## orthorhombic W2AlB2 (No. 65)
r2SCAN results
net magnetic moment: 0.0 μB per atom

## SrCrZr7O16 (P1)
r²SCAN0 results
remark: the magnetic order is undecided
net magnetic moment: 0.2 μB per atom